Simulation summary

| Compound | Functional | Result |
|---|---|---|
| Ru (10-14) grain boundary (structure 2) | r²SCAN | boundary energy 1.903 J/m²; excess volume 0.279 Å; specific resistance 0.511 fΩ m² |
| a Σ17(410) grain boundary in Cu | LDA (VASP, on a learned potential's structure, mesh ang: 45) | boundary energy 1.082 J/m² |